Q: What does r2SCAN meta-GGA give for Au3SbSr4 (space group I4/mmm) (-1% biaxial strain in the (001) plane)?
A: The out-of-plane strain ε_⊥ for the (001) orientation is 0.761 %.